Cd2B9N9 (space group P2/m) was studied in r²SCAN, where its net magnetic moment μ equals 0.0 Bohr magnetons per atom.